Simulation summary

[r²SCAN + Boltzmann transport with a constant mean free path] CTi₂Tl MAX phase, r2SCAN-optimized geometry (remark: this method missed its lab check; so anisotropic that a polycrystal's value can lie far from the mean): Hall carrier density at 295 K from the absolute value of the average Hall coefficient = 1.87 ×10²² cm⁻³, μH(295 K) per nm of mean free path = 1.62 cm² V⁻¹ s⁻¹
[r²SCAN + Boltzmann transport with a constant mean free path] LuAu4 (space group I4/m), r2SCAN structure (remark: this method missed its lab check): Hall carrier density at 295 K from the absolute value of the average Hall coefficient = 2.73 ×10²² cm⁻³, μH(295 K) per nm of mean free path = 1.41 cm² V⁻¹ s⁻¹
[PBEsol + Boltzmann transport with a constant mean free path] Bi₂Cu₂O₄Se₂Y (space group I4/mmm), r2SCAN-optimized geometry (remark: the same calculation in r2SCAN missed its lab check; so anisotropic that a polycrystal's value can lie far from the mean): Hall carrier density at 295 K from the absolute value of the average Hall coefficient = 0.727 ×10²² cm⁻³, μH(295 K) per nm of mean free path = 1.87 cm² V⁻¹ s⁻¹
[r²SCAN + SOC + Boltzmann transport with a constant mean free path] Al₂Pt₃Sr (space group P6/mmm), r2SCAN-optimized geometry (remark: the same calculation in r2SCAN missed its lab check; so anisotropic that a polycrystal's value can lie far from the mean): Hall carrier density at 295 K from the absolute value of the average Hall coefficient = 2.50 ×10²² cm⁻³, μH(295 K) per nm of mean free path = 1.39 cm² V⁻¹ s⁻¹
[HSE06 + Boltzmann transport with a constant mean free path] lanthanum tritelluride (LaTe₃) (space group Cmcm), structure optimized with r2SCAN, axes chosen so that b > c > a (remark: the same calculation in r2SCAN missed its lab check; without dispersion, so weakly bound layers or chains may lie too far apart; may not be converged; so anisotropic that a polycrystal's value can lie far from the mean; numerically unsure, as it hardly conducts in one direction): Hall carrier density at 295 K from the absolute value of the average Hall coefficient = 1.57 ×10²² cm⁻³
[PBEsol + Boltzmann transport with a constant mean free path] PtSn₄ (space group Ccce), r2SCAN cell and atomic positions, with b > a > c (remark: the same calculation in r2SCAN missed its lab check): Hall carrier density at 295 K from the absolute value of the average Hall coefficient = 5.43 ×10²² cm⁻³, μH(295 K) per nm of mean free path = 0.514 cm² V⁻¹ s⁻¹
[LAK + Boltzmann transport with a constant mean free path] La2MgNi2 (space group P4/mbm), r2SCAN structure (remark: the same calculation in r2SCAN missed its lab check): Hall carrier density at 295 K from the absolute value of the average Hall coefficient = 4.42 ×10²² cm⁻³, μH(295 K) per nm of mean free path = 0.805 cm² V⁻¹ s⁻¹
[HSE06 + Boltzmann transport with a constant mean free path] BaGaGe (space group P6₃/mmc), r2SCAN-optimized geometry (remark: the same calculation in r2SCAN missed its lab check): Hall carrier density at 295 K from the absolute value of the average Hall coefficient = 2.13 ×10²² cm⁻³, μH(295 K) per nm of mean free path = 1.14 cm² V⁻¹ s⁻¹
[r²SCAN + Boltzmann transport with a constant mean free path] CIY (space group C2/m), after r2SCAN structural relaxation, unit cell with b < a < c (remark: this method missed its lab check; without dispersion, so weakly bound layers or chains may lie too far apart; so anisotropic that a polycrystal's value can lie far from the mean; numerically unsure, as it hardly conducts in one direction): Hall carrier density at 295 K from the absolute value of the average Hall coefficient = 0.313 ×10²² cm⁻³
[r²SCAN + Boltzmann transport with a constant mean free path] GaLi₂ (space group Cmcm), r2SCAN cell and atomic positions, with b > a > c (remark: this method missed its lab check): Hall carrier density at 295 K from the absolute value of the average Hall coefficient = 4.56 ×10²² cm⁻³, μH(295 K) per nm of mean free path = 0.876 cm² V⁻¹ s⁻¹
[r²SCAN + Boltzmann transport with a constant mean free path] MgRh6As4 (space group P-6m2), r2SCAN structure (remark: this method missed its lab check; the bands' parts of the mean Hall coefficient nearly cancel, so unequal scattering could change even its sign): Hall carrier density at 295 K from the absolute value of the average Hall coefficient = 2.02 ×10²² cm⁻³, μH(295 K) per nm of mean free path = 1.39 cm² V⁻¹ s⁻¹
[HSE06 + Boltzmann transport with a constant mean free path] AgCu₄Zr (space group F4̄3m), r2SCAN-optimized geometry (remark: the same calculation in r2SCAN missed its lab check; the mean Hall coefficient's sign depends on the scattering that is assumed): Hall carrier density at 295 K from the absolute value of the average Hall coefficient = 3.46 ×10²² cm⁻³, μH(295 K) per nm of mean free path = 1.60 cm² V⁻¹ s⁻¹
[r²SCAN + SOC + Boltzmann transport with a constant mean free path] CNb₂P MAX phase, r2SCAN-optimized geometry (remark: the same calculation in r2SCAN missed its lab check): Hall carrier density at 295 K from the absolute value of the average Hall coefficient = 5.03 ×10²² cm⁻³, μH(295 K) per nm of mean free path = 0.990 cm² V⁻¹ s⁻¹
[HSE06 + Boltzmann transport with a constant mean free path] Ni3ZnB2 (space group C2/m), r2SCAN structure, axes b < c < a (remark: the same calculation in r2SCAN missed its lab check): Hall carrier density at 295 K from the absolute value of the average Hall coefficient = 23.5 ×10²² cm⁻³, μH(295 K) per nm of mean free path = 0.179 cm² V⁻¹ s⁻¹
[LAK + Boltzmann transport with a constant mean free path] Cu₄ScSn (space group F4̄3m), r2SCAN-optimized geometry (remark: the same calculation in r2SCAN missed its lab check; the lattice has imaginary phonons at 295 K in one or more functionals): Hall carrier density at 295 K from the absolute value of the average Hall coefficient = 2.47 ×10²² cm⁻³, μH(295 K) per nm of mean free path = 1.93 cm² V⁻¹ s⁻¹
[r²SCAN + SOC + Boltzmann transport with a constant mean free path] SrCu2Sb2 (space group P4/nmm), r2SCAN structure (remark: the same calculation in r2SCAN missed its lab check; so anisotropic that a polycrystal's value can lie far from the mean): Hall carrier density at 295 K from the absolute value of the average Hall coefficient = 1.06 ×10²² cm⁻³, μH(295 K) per nm of mean free path = 2.92 cm² V⁻¹ s⁻¹
[PBEsol + Boltzmann transport with a constant mean free path] Li₂PtSb (space group F4̄3m), r2SCAN-optimized geometry (remark: the same calculation in r2SCAN missed its lab check): Hall carrier density at 295 K from the absolute value of the average Hall coefficient = 2.55 ×10²² cm⁻³, μH(295 K) per nm of mean free path = 2.11 cm² V⁻¹ s⁻¹
[LAK + Boltzmann transport with a constant mean free path] face-centered cubic elemental thallium, r2SCAN-optimized geometry (remark: the same calculation in r2SCAN missed its lab check; the lattice has imaginary phonons at 295 K in one or more functionals): Hall carrier density at 295 K from the absolute value of the average Hall coefficient = 7.76 ×10²² cm⁻³, μH(295 K) per nm of mean free path = 1.00 cm² V⁻¹ s⁻¹
[r²SCAN + Boltzmann transport with a constant mean free path] thallium monosulfide (TlS) (space group R3̄m), r2SCAN-optimized geometry (remark: this method missed its lab check; without dispersion, so weakly bound layers or chains may lie too far apart; its Fermi surface is small, so slight doping could change this greatly; it has a gap, or nearly one, in some functional, so may be no metal; so anisotropic that a polycrystal's value can lie far from the mean): Hall carrier density at 295 K from the absolute value of the average Hall coefficient = 0.0286 ×10²² cm⁻³, μH(295 K) per nm of mean free path = 7.09 cm² V⁻¹ s⁻¹
[r²SCAN + SOC + Boltzmann transport with a constant mean free path] La2Au (space group Pnma), r2SCAN structure, axes b < a < c (remark: the same calculation in r2SCAN missed its lab check; so anisotropic that a polycrystal's value can lie far from the mean): Hall carrier density at 295 K from the absolute value of the average Hall coefficient = 1.82 ×10²² cm⁻³, μH(295 K) per nm of mean free path = 1.50 cm² V⁻¹ s⁻¹
[HSE06 + Boltzmann transport with a constant mean free path] Ge₂LaLi (space group Pnma), after r2SCAN structural relaxation, unit cell with b < a < c (remark: the same calculation in r2SCAN missed its lab check; so anisotropic that a polycrystal's value can lie far from the mean): Hall carrier density at 295 K from the absolute value of the average Hall coefficient = 2.01 ×10²² cm⁻³, μH(295 K) per nm of mean free path = 0.648 cm² V⁻¹ s⁻¹
[r²SCAN + Boltzmann transport with a constant mean free path] β-brass (CuZn) (space group Pm-3m), r2SCAN structure (remark: this method missed its lab check): Hall carrier density at 295 K from the absolute value of the average Hall coefficient = 13.9 ×10²² cm⁻³, μH(295 K) per nm of mean free path = 0.628 cm² V⁻¹ s⁻¹
[PBEsol + Boltzmann transport with a constant mean free path] AlAu₂Hf₃ (space group Fd3̄m), r2SCAN-optimized geometry (remark: the same calculation in r2SCAN missed its lab check): Hall carrier density at 295 K from the absolute value of the average Hall coefficient = 0.982 ×10²² cm⁻³, μH(295 K) per nm of mean free path = 2.08 cm² V⁻¹ s⁻¹
[r²SCAN + Boltzmann transport with a constant mean free path] AuCaIn (space group Pnma), after r2SCAN structural relaxation, unit cell with b < a < c (remark: this method missed its lab check): Hall carrier density at 295 K from the absolute value of the average Hall coefficient = 2.28 ×10²² cm⁻³, μH(295 K) per nm of mean free path = 1.28 cm² V⁻¹ s⁻¹
[HSE06 + Boltzmann transport with a constant mean free path] delta-YH2 (space group Fm-3m), r2SCAN structure (remark: the same calculation in r2SCAN missed its lab check): Hall carrier density at 295 K from the absolute value of the average Hall coefficient = 49.7 ×10²² cm⁻³, μH(295 K) per nm of mean free path = 0.0833 cm² V⁻¹ s⁻¹
[r²SCAN + Boltzmann transport with a constant mean free path] cuprostibite (dicopper antimonide), r2SCAN-optimized geometry (remark: this method missed its lab check): Hall carrier density at 295 K from the absolute value of the average Hall coefficient = 5.10 ×10²² cm⁻³, μH(295 K) per nm of mean free path = 1.05 cm² V⁻¹ s⁻¹
[PBEsol + Boltzmann transport with a constant mean free path] Mo₂Ni₆P₃ (space group Pmmn), structure optimized with r2SCAN, axes chosen so that b > c > a (remark: the same calculation in r2SCAN missed its lab check): Hall carrier density at 295 K from the absolute value of the average Hall coefficient = 1.28 ×10²² cm⁻³, μH(295 K) per nm of mean free path = 2.25 cm² V⁻¹ s⁻¹
[PBEsol + Boltzmann transport with a constant mean free path] La₂RhSi₃ (space group P6/mmm), r2SCAN-optimized geometry (remark: the same calculation in r2SCAN missed its lab check): Hall carrier density at 295 K from the absolute value of the average Hall coefficient = 0.857 ×10²² cm⁻³, μH(295 K) per nm of mean free path = 2.42 cm² V⁻¹ s⁻¹
[r²SCAN + Boltzmann transport with a constant mean free path] PtScZn (space group Cmcm), structure optimized with r2SCAN, axes chosen so that b > c > a (remark: this method missed its lab check; the bands' parts of the mean Hall coefficient nearly cancel, so unequal scattering could change even its sign): Hall carrier density at 295 K from the absolute value of the average Hall coefficient = 27.9 ×10²² cm⁻³, μH(295 K) per nm of mean free path = 0.168 cm² V⁻¹ s⁻¹
[r²SCAN + SOC + Boltzmann transport with a constant mean free path] BaPdSn₃ (space group I4mm), r2SCAN-optimized geometry (remark: the same calculation in r2SCAN missed its lab check): Hall carrier density at 295 K from the absolute value of the average Hall coefficient = 12.4 ×10²² cm⁻³, μH(295 K) per nm of mean free path = 0.245 cm² V⁻¹ s⁻¹
[PBEsol + Boltzmann transport with a constant mean free path] La₇Rh₃ (space group P6₃mc), r2SCAN-optimized geometry (remark: the same calculation in r2SCAN missed its lab check): Hall carrier density at 295 K from the absolute value of the average Hall coefficient = 1.40 ×10²² cm⁻³, μH(295 K) per nm of mean free path = 1.55 cm² V⁻¹ s⁻¹
[HSE06 + Boltzmann transport with a constant mean free path] titanium aluminium carbide 312 MAX phase, r2SCAN-optimized geometry (remark: the same calculation in r2SCAN missed its lab check; so anisotropic that a polycrystal's value can lie far from the mean): Hall carrier density at 295 K from the absolute value of the average Hall coefficient = 1.79 ×10²² cm⁻³, μH(295 K) per nm of mean free path = 1.73 cm² V⁻¹ s⁻¹